compound, symmetry, case, theory, result
hexagonal Al₅C₃N, #194, "ε_[0001] = -2%, uniaxial", PBEsol, directionally averaged hole effective mass (harmonic mean) 0.722 m_e; total energy per atom referenced to zero strain 4.476 meV/atom; longitudinal stress in uniaxial tension (+) or compression (−) -6.500 GPa
LiScCoH5, P4/nmm, -, PET-OMat-S (machine-learned potential), ΔEf -0.4 eV per atom